Calculated properties

SrAgZnAl2 (space group Imm2)
functional: AM05
near-Fermi-level density of states (DOS, window half-width ≈ 0.2 eV): 0.492 states/eV per atom

Ta2Ru2IrCo3 (space group C2/m)
functional: HSE06
near-Fermi-level density of states (DOS, window half-width ≈ 0.2 eV): 0.532 states/eV per atom
modulus of rigidity (Hill average): 161.2 GPa
modulus of elasticity (Hill average): 409.5 GPa
Poisson's ratio (Voigt–Reuss–Hill average): 0.270
speed of sound (longitudinal, polycrystalline): 5.905 km/s
vt (polycrystal): 3.313 km/s

Ge1 Ta1 V1 (space group I4/mmm, No. 139)
functional: HSE12s
near-Fermi-level density of states (DOS, window half-width ≈ 0.2 eV): 0.495 states/eV per atom

Ta3Rh5 (space group Cmmm), -1.6% biaxial strain in the (001) plane
functional: BEEF-vdW
near-Fermi-level density of states (DOS, window half-width ≈ 0.2 eV): 0.862 states/eV per atom
energy difference ΔE with respect to the unstrained lattice: 6.574 meV atom⁻¹
average in-plane stress (tensile positive): -4.224 GPa

Mo2 W1 (space group P4/nmm, No. 129), using the TaMo2 cell parameters
functional: HSE06
near-Fermi-level density of states (DOS, window half-width ≈ 0.2 eV): 0.466 states/eV per atom

Al2 Cu1 Ni1 (space group I-4m2, No. 119)
functional: vdW-DF3-opt1
near-Fermi-level density of states (DOS, window half-width ≈ 0.2 eV): 0.315 states/eV per atom
Fermi-surface average of vF: 7.006 10⁵ m/s

Al1 F6 Sr1 (space group Fm-3m, No. 225), +3.6% equibiaxial strain in (001)
functional: r2SCAN
near-Fermi-level density of states (DOS, window half-width ≈ 0.2 eV): 1.766 states/eV per atom
energy difference ΔE with respect to the unstrained lattice: 17.65 meV atom⁻¹
average in-plane stress (tensile positive): 3.685 GPa

B2 NiAl (space group Pm-3m, No. 221), uniaxially strained by +2% along [110]
functional: WC
near-Fermi-level density of states (DOS, window half-width ≈ 0.2 eV): 0.420 states/eV per atom
Fermi-surface average of vF: 6.938 10⁵ m/s

C1 Hf4 N3 (space group Pmmm, No. 47)
functional: HISS
near-Fermi-level density of states (DOS, window half-width ≈ 0.2 eV): 0.227 states/eV per atom

Sc1 Se1 (space group P-6m2, No. 187)
functional: LAK
near-Fermi-level density of states (DOS, window half-width ≈ 0.2 eV): 1.401 states/eV per atom
Fermi-surface average of vF: 2.281 10⁵ m/s

φ-AgIn2 (space group I4/mcm, No. 140), -2% equibiaxial strain in (001)
functional: TASK
near-Fermi-level density of states (DOS, window half-width ≈ 0.2 eV): 0.337 states/eV per atom

In3 Te4 (space group R-3m, No. 166), +1% equibiaxial strain in (0001)
functional: optB86b-vdW
near-Fermi-level density of states (DOS, window half-width ≈ 0.2 eV): 0.263 states/eV per atom
energy difference ΔE with respect to the unstrained lattice: 1.103 meV atom⁻¹
average in-plane stress (tensile positive): 0.603 GPa

cubic ReO3, uniaxially strained by +1% along [111]
functional: WC
near-Fermi-level density of states (DOS, window half-width ≈ 0.2 eV): 0.221 states/eV per atom
Fermi-surface average of vF: 8.666 10⁵ m/s
energy difference ΔE with respect to the unstrained lattice: 0.806 meV atom⁻¹
σ_uniaxial (tensile > 0): 1.937 GPa

Au4PdIn (space group C2/m)
functional: LDA
near-Fermi-level density of states (DOS, window half-width ≈ 0.2 eV): 0.314 states/eV per atom

Mo2 Nb4 Ti3 (space group P-3m1, No. 164), using the Nb4W3Mo2 cell parameters
functional: HISS+SOC
near-Fermi-level density of states (DOS, window half-width ≈ 0.2 eV): 1.002 states/eV per atom

Cu4 Zn5 (space group I4/mmm, No. 139), under 16 GPa pressure
functional: HSE06
near-Fermi-level density of states (DOS, window half-width ≈ 0.2 eV): 0.168 states/eV per atom

MoCu (space group Amm2), on the lattice of MoAg
functional: HSE06
near-Fermi-level density of states (DOS, window half-width ≈ 0.2 eV): 0.483 states/eV per atom

B2 W1 (space group R-3m, No. 166)
functional: r2SCAN
near-Fermi-level density of states (DOS, window half-width ≈ 0.2 eV): 0.118 states/eV per atom
modulus of rigidity (Hill average): 253.0 GPa
modulus of elasticity (Hill average): 601.7 GPa
C11: 572.8 GPa
C12: 181.2 GPa
C13: 125.1 GPa

In1 Ti3 (space group I4/mmm, No. 139)
functional: r2SCAN
near-Fermi-level density of states (DOS, window half-width ≈ 0.2 eV): 0.799 states/eV per atom
Fermi-surface average of vF: 2.712 10⁵ m/s

Ag1 Au1 Zn2 Zr2 (space group P-6m2, No. 187)
functional: LDA
near-Fermi-level density of states (DOS, window half-width ≈ 0.2 eV): 0.589 states/eV per atom

hR24-WB3
functional: HSE03
near-Fermi-level density of states (DOS, window half-width ≈ 0.2 eV): 0.091 states/eV per atom

ordered Ta0.125Nb0.875 (space group P4/mmm, No. 123), using the TaW7 cell parameters
functional: r2SCAN
near-Fermi-level density of states (DOS, window half-width ≈ 0.2 eV): 1.296 states/eV per atom

Cu1 Mo2 Rh1 (space group P4/mmm, No. 123), using the Mo2IrRh cell parameters
functional: BEEF-vdW
near-Fermi-level density of states (DOS, window half-width ≈ 0.2 eV): 1.067 states/eV per atom
Fermi-surface average of vF: 3.385 10⁵ m/s

Bi1 P1 Sc2 (space group P63/mmc, No. 194), +1.5% equibiaxial strain in (11-20)
functional: optB88-vdW
near-Fermi-level density of states (DOS, window half-width ≈ 0.2 eV): 0.623 states/eV per atom
energy difference ΔE with respect to the unstrained lattice: 2.359 meV atom⁻¹
average in-plane stress (tensile positive): 1.098 GPa